Computed values

orthorhombic TiSBr (space group Pmmn, orthorhombic)
functional: r²SCAN, with a whole hole
cross-section at the first peak of the S K edge with a whole hole: 0.128 Mb
first peak of the S K edge with a whole hole: 2472.03 eV
first inflection of the S K edge with a whole hole: 2470.0 eV
tallest peak of the S K edge with a whole hole: 2478.5 eV